two-dimensional MoS2 monolayer, one impact of a neutral 25 eV Ar atom, incident along the normal, on a line that passes 0.98 Å from S at the top and 1.12 Å from Mo 1.6 Å below the top, slab at 0 K, depths below the host's highest atom, negative above it by r²SCAN molecular dynamics (remark: one trajectory, not a mean) → distance between the projectile and the closest atom at time 72 fs 2.50 Å, distance between the projectile and the closest atom at time 92.3 fs 2.62 Å, distance between the projectile and the closest atom at time 109.3 fs 2.78 Å, distance between the projectile and the closest atom at time 140 fs 3.62 Å, distance between the projectile and the closest atom at time 155.1 fs 4.24 Å
GaN, substitutional Na impurity at the Ga site, charge -1, spin 1/2, about Cs symmetry, nucleus: Ga with 4 N at 1.94 to 1.96 Å, 3.44 Å from the atom with the most spin, mean of 2 alike by PBEsol on HSE06 geometries (remark: the isotropic part lacks core polarization) → isotropic hf interaction constant a of ⁶⁹Ga -6.72 MHz, axial hyperfine coupling constant b of ⁶⁹Ga (with A∥ = a + 2b) 0.28 MHz